Calculated properties

Q: What does r2SCAN+rVV10 give for FeAlGe (P4/nmm)?
A: The near-Fermi-level density of states (DOS, window half-width ≈ 0.2 eV) is 0.539 states/eV per atom.

Q: What does DFT (r2SCAN) give for Ir3RhAl4 (I4/mmm)?
A: The near-Fermi-level density of states (DOS, window half-width ≈ 0.2 eV) is 0.271 states/eV per atom.

Task: estimate the hybrid DFT (HSE06) result for the RuFeSi(100) surface (Cmcm) (d_slab = 7.6 Å).
Answer: near-Fermi-level density of states (DOS, window half-width ≈ 0.2 eV) 0.260 states/eV per atom, electron spin polarization in an energy window around E_F 22.87 % and highest spin moment of any atom 3.258 Bohr magnetons

Q: What does HISS give for the (001) surface of TiPd4Ni3Ge4 (P-42m) (6.4 Å film)?
A: The near-Fermi-level density of states (DOS, window half-width ≈ 0.2 eV) is 0.277 states/eV per atom, the electron spin polarization in an energy window around E_F is -26.85 % and the highest spin moment of any atom is 0.685 Bohr magnetons.

Task: estimate the WC result for V4AgGaC2 (P-6m2).
Answer: near-Fermi-level density of states (DOS, window half-width ≈ 0.2 eV) 0.525 states/eV per atom

Task: estimate the MS0 result for an isolated sheet of La2SeSTe4 (Amm2) (1-layer-thick film).
Answer: near-Fermi-level density of states (DOS, window half-width ≈ 0.2 eV) 0.163 states/eV per atom

Q: What does hybrid DFT (HSE06) give for the Ta5Rh4Pt(101) surface (P4/mmm) (d_slab = 11.2 Å)?
A: The near-Fermi-level density of states (DOS, window half-width ≈ 0.2 eV) is 0.578 states/eV per atom.

Q: What does rMS-RPBEl give for NbPt8 (I4/mmm)?
A: The near-Fermi-level density of states (DOS, window half-width ≈ 0.2 eV) is 0.878 states/eV per atom.

Q: What does DFT-LDA give for the Sr3Zn2Sn4(010) surface (C2/m) (d_slab = 9.3 Å)?
A: The near-Fermi-level density of states (DOS, window half-width ≈ 0.2 eV) is 0.421 states/eV per atom.

Q: What does DFT-LDA give for CaY8 (I4/mmm)?
A: The near-Fermi-level density of states (DOS, window half-width ≈ 0.2 eV) is 1.719 states/eV per atom.

Q: What does DFT-LDA give for the L12 PtNi3(111) surface (d_slab = 8.3 Å)?
A: The near-Fermi-level density of states (DOS, window half-width ≈ 0.2 eV) is 1.770 states/eV per atom, the electron spin polarization in an energy window around E_F is -59.48 %, the highest spin moment of any atom is 0.672 Bohr magnetons, the magnetocrystalline anisotropy energy (positive for an easy axis) is 0.125 meV per atom, the MCA energy per film area (positive: easy axis, negative: easy plane) is 1.460 mJ/m² and the orbital part of the moment on the most strongly magnetic element is 0.021 Bohr magnetons.

Q: What does DFT (PBEsol) give for the VMo2B2(101) surface (P4/mbm) (d_slab = 8.2 Å)?
A: The near-Fermi-level density of states (DOS, window half-width ≈ 0.2 eV) is 0.552 states/eV per atom.

Task: estimate the DFT (r2SCAN) result for the PdNi4(100) surface (C2/m) (d_slab = 3.6 Å).
Answer: near-Fermi-level density of states (DOS, window half-width ≈ 0.2 eV) 0.815 states/eV per atom, electron spin polarization in an energy window around E_F -67.55 % and highest spin moment of any atom 0.978 Bohr magnetons

Task: estimate the DFT (PBEsol) result for the (100) surface of FePd2Cu (I4/mmm) (3.9 Å film).
Answer: near-Fermi-level density of states (DOS, window half-width ≈ 0.2 eV) 1.009 states/eV per atom, electron spin polarization in an energy window around E_F -66.91 % and highest spin moment of any atom 3.259 Bohr magnetons

Task: estimate the DFT (PBEsol) result for the InAuNiSn(010) surface (C2/m) (d_slab = 8.3 Å).
Answer: near-Fermi-level density of states (DOS, window half-width ≈ 0.2 eV) 0.581 states/eV per atom

Task: estimate the HISS result for BaBi3 (Pm-3m).
Answer: near-Fermi-level density of states (DOS, window half-width ≈ 0.2 eV) 0.530 states/eV per atom

Task: estimate the hybrid DFT (HSE06) result for a (101) film of CuGa2Te4 (about 10 Å thick (on the ordered crystal's own axes)).
Answer: near-Fermi-level density of states (DOS, window half-width ≈ 0.2 eV) 0.429 states/eV per atom

Q: What does HSEsol give for the (100) surface of YCo2Ge2 (P4/nmm) (4.0 Å film) (remark: doubtful)?
A: The near-Fermi-level density of states (DOS, window half-width ≈ 0.2 eV) is 0.578 states/eV per atom.

Q: What does DFT-LDA give for the AgZnGa(11-20) surface (P3m1) (d_slab = 4.4 Å)?
A: The near-Fermi-level density of states (DOS, window half-width ≈ 0.2 eV) is 0.352 states/eV per atom.

Q: What does EV93 give for the Rh5Zn(101) surface (P4/mmm) (d_slab = 5.2 Å)?
A: The near-Fermi-level density of states (DOS, window half-width ≈ 0.2 eV) is 1.627 states/eV per atom.

Task: estimate the DFT (PBEsol) result for the (100) surface of LaIr2Al2 (P4/nmm) (12.8 Å film).
Answer: near-Fermi-level density of states (DOS, window half-width ≈ 0.2 eV) 0.578 states/eV per atom

Task: estimate the hybrid DFT (HSE06) result for the (010) surface of Sc3SiSe2 (C2/c) (17.2 Å film).
Answer: near-Fermi-level density of states (DOS, window half-width ≈ 0.2 eV) 0.313 states/eV per atom

Task: estimate the DFT (PBEsol) result for the Ti4C3Bi(11-20) surface (R-3m) (d_slab = 6.3 Å).
Answer: near-Fermi-level density of states (DOS, window half-width ≈ 0.2 eV) 0.674 states/eV per atom

Q: What does TM give for V3B4 (Immm)?
A: The near-Fermi-level density of states (DOS, window half-width ≈ 0.2 eV) is 0.402 states/eV per atom.